{"compound": "BaWN3", "space_group": "P21/c", "method": "hybrid DFT (HSE06)", "calculated energy band gap [eV]": 2.27}